## orthorhombic magnesium orthovanadate (Cmce, No. 64), H_O center (site 1 of 3), 1/16 substitution
r²SCAN results
net spin magnetic moment per cell: 1 μB
highest spin moment of any atom: 0.725 μB

## rhombohedral Al2Bi2BaO7 (R32, No. 155), Sn_Bi center, 1/8 substitution
PBEsol results
substitution energy: 0.4 eV

## (11-20) rhombohedral VTa2C2 surface (R-3m, No. 166), 4.6 Å thick
PBEsol results
N(E) within ~0.2 eV of EF: 0.798 states/eV per atom

## monoclinic HgBa2AsSb (P2_1/m, No. 11)
PBEsol results
formation enthalpy: -0.9 eV atom⁻¹

## trigonal SbTe (P-3m1, No. 164), Ta_Sb center (site 1 of 3), 1/18 substitution
MN15 results
theoretical max. energy gap near EF: 1.139 eV
theoretical energy gap between occupied and unoccupied states: 1.139 eV
net spin magnetic moment per cell: 2 μB
highest spin moment of any atom: 1.345 μB

## Li4BaAs2 (R-3m), Te substituting for As, 1 in 14
r2SCAN+D3(BJ) results
substitution energy: -0.2 eV

## TaV3Te8 (P-6m2), neutral V interstitial, 36-atom cell
MGGAC results
N(E) within ~0.4 eV of EF: 0.480 states/eV per atom
spin polarization ratio near the Fermi energy: 53.56 %
net spin magnetic moment per cell: 15.66 μB
highest spin moment of any atom: 2.428 μB

## monoclinic ordered Si0.5Ge0.5 (P2_1/m, No. 11), As_Ge center (next to 1 Ge and 3 Si), with 12.5% arsenic
r²SCAN results
cell parameter a: 5.551 Å
b-axis lattice constant: 3.932 Å
c lattice constant: 7.827 Å
average distance from the dopant site to its 4 nearest neighbors: 2.461 Å
lattice volume change on a per-atom basis: 0.064 %